Calculated properties

Crystal, System, Method, Remark, Result
Si22C22O33H66 supercell representing low-k OSG (SiCOH) with one terminal methyl per Si, "reaction Si-O + H2 → Si-H + H-O of one molecule with one Si-O bond, at one 1.63 Å bond picked for a low product, with the attacked Si bonded to 3 O and 1 C, and the leaving O to 2 Si at an angle of 135° to the bond, with the molecule beside it, before it reacts", r2SCAN+rVV10, the glass is a bond-switching model, Bader charge on Si at the site of attack 3.15 e; net Bader charge on the departing O -1.64 e; atoms-in-molecules (AIM) net charge of the molecule's attacking hydrogen -0.01 e; Bader charge on the transferred H atom 0.01 e
"hydrogenated amorphous silicon carbonitride (a-SiCN:H, 39 at.% H, Si36N22C28H54 cell)", "reaction Si-C + HBr → Si-Br + H-C of one molecule with one Si-C bond, at one 1.89 Å bond picked for a low transition state, with the attacked Si bonded to 1 H, 2 N and 1 C, and the leaving C to 1 H and 3 Si at angles of 99°, 112° and 124° to the bond, before the molecule comes", r2SCAN+rVV10, the glass is a bond-switching model, Bader charge on Si at the site of attack 2.89 e; net Bader charge on the departing C -2.05 e
amorphous-phase Si2N2O, "reaction Si-O + HF → Si-F + H-O of one molecule with one Si-O bond, product of the attack on Si with 3 O and 1 N neighbours, at one 1.63 Å bond chosen for a low-lying transition state, the departing O joined to 2 Si at 122° to the bond", r2SCAN+rVV10, a learned potential made the glass; the attacked bond doesn't fully break, Bader charge on Si at the site of attack 3.23 e; net Bader charge on the departing O -1.52 e; Bader effective charge of the F atom originating from the molecule -0.85 e; Bader charge on the transferred H atom 0.68 e
bridged organosilica glass (SiCOH) with 25% CH2 and 75% O bridges (simulated as Si32C16O48H32), "reaction Si-O + HBr → Si-Br + H-O of one molecule with one Si-O bond, TS, one representative site with initial d(Si–O) = 1.6 Å and ∠Si–O–Si = 158°, attacked Si neighbors 4 O, leaving O neighbors 2 Si", r2SCAN+rVV10, the glass is a bond-switching model; the attacked bond doesn't fully break, Bader charge on Si at the site of attack 3.25 e; net Bader charge on the departing O -1.55 e; Bader effective charge of the Br atom originating from the molecule -0.77 e; Bader charge on the transferred H atom 0.68 e
Si27C18O45H54 supercell representing low-k OSG (SiCOH) with 2 terminal methyls per 3 Si, "reaction Si-CH3 + H2O → Si-OH + CH4 of one molecule with one Si-CH3 bond, precursor complex at one representative site, r(Si–C) = 1.84 Å, first shell of attacked Si: 3 O + 1 C, of leaving C: 3 H + 1 Si, at 110°, 111° and 111° from the C–Si bond", r2SCAN+rVV10, the glass is a bond-switching model, Bader charge on Si at the site of attack 3.15 e; net Bader charge on the departing C -0.73 e; Bader effective charge of the O atom originating from the molecule -1.25 e; Bader charge on the transferred H atom 0.63 e
amorphous SiOCN containing 11 atomic percent hydrogen (modeled as Si40O40N18C10H14), "reaction Si-N + H2 → Si-H + H-N of one molecule with one Si-N bond, at one 1.77 Å bond picked as typical, with the attacked Si bonded to 1 O, 2 N and 1 C, and the leaving N to 3 Si at angles of 107° and 122° to the bond, before the molecule comes", r2SCAN+rVV10, the glass is a bond-switching model, Bader charge on Si at the site of attack 3.03 e; net Bader charge on the departing N -2.31 e
amorphous SiO2 containing one OH for every six silicon atoms (simulated as Si36O75H6), "reaction Si-OH + HF → Si-F + H2O of one molecule with one Si-OH bond, at one 1.61 Å bond picked as typical, with the attacked Si bonded to 4 O, and the leaving O to 1 H and 1 Si at an angle of 127° to the bond, with the molecule beside it, before it reacts", r2SCAN+rVV10, the glass is a bond-switching model, Bader charge on Si at the site of attack 3.26 e; net Bader charge on the departing O -1.47 e; Bader effective charge of the F atom originating from the molecule -0.79 e; Bader charge on the transferred H atom 0.74 e
hydrogen-free a-SiOC containing 9 at.% carbon (Si42C10O64 cell), "reaction Si-C + NH3 → Si-NH2 + H-C of one molecule with one Si-C bond, at one 2.05 Å bond picked for a low transition state, with the attacked Si bonded to 2 O and 2 C, and the leaving C to 4 Si at angles of 100°, 101° and 113° to the bond, at the transition state", r2SCAN+rVV10, the glass is a bond-switching model, Bader charge on Si at the site of attack 3.08 e; net Bader charge on the departing C -2.59 e; Bader effective charge of the N atom originating from the molecule -1.54 e; Bader charge on the transferred H atom 0.40 e
amorphous SiC:H with a hydrogen content of 42 at.% (simulation cell Si40C44H60), "reaction Si-Si + HF → Si-F + H-Si of one molecule with one Si-Si bond, at one 2.4 Å bond picked for a low transition state, with the attacked Si bonded to 3 C and 1 Si, and the leaving Si to 3 C and 1 Si at angles of 96°, 101° and 118° to the bond, before the molecule comes", r2SCAN+rVV10, the glass is a bond-switching model, Bader charge on Si at the site of attack 2.12 e; net Bader charge on the departing Si 2.00 e
amorphous SiOₓ with x = 1.5 (modelled as Si44O66), "reaction Si-Si + H2O → Si-OH + H-Si of one molecule with one Si-Si bond, at one 2.33 Å bond picked as typical, with the attacked Si bonded to 3 O and 1 Si, and the leaving Si to 1 O and 3 Si at angles of 104°, 108° and 114° to the bond, before the molecule comes", r2SCAN+rVV10, the glass is a bond-switching model, Bader charge on Si at the site of attack 2.25 e; net Bader charge on the departing Si 1.04 e
7 at.% F-doped silica glass (SiOF) modeled as Si36F8O68, "reaction Si-F + HBr → Si-Br + HF of one molecule with one Si-F bond, at one 1.59 Å bond picked for a low transition state, with the attacked Si bonded to 1 F and 3 O, and the leaving F to 1 Si, before the molecule comes", r2SCAN+rVV10, the glass is a bond-switching model, Bader charge on Si at the site of attack 3.28 e; net Bader charge on the departing F -0.85 e
amorphous SiBCN containing 8 atomic percent hydrogen (modeled as Si28B24N54C8H10), "reaction Si-C + HF → Si-F + H-C of one molecule with one Si-C bond, at one 1.9 Å bond picked for a low transition state, with the attacked Si bonded to 3 N and 1 C, and the leaving C to 2 B and 2 Si at angles of 91°, 109° and 118° to the bond, before the molecule comes", r2SCAN+rVV10, the glass is a bond-switching model, Bader charge on Si at the site of attack 2.98 e; net Bader charge on the departing C -2.61 e